First-principles data

| formula | system | method | remark | quadrupole coupling eQVzz/h of ¹¹⁵In [MHz] | net spin on the atom (in its Voronoi cell) [electrons] |
|---|---|---|---|---|---|
| bixbyite In2O3 | pair made of a Ge dopant on an In site and a Mg dopant on an In site, charge +1, spin 1/2, on the In site with 6 O at a mean 2.18 Å and the In site with 6 O at a mean 2.19 Å, about C1 symmetry, nucleus: In with 6 O at 2.14 to 2.27 Å, 4.59 Å from the atom with the most spin | DD-PBE0 on HSE06 geometries | a lower, rearranged state exists | 108 | 0.001 |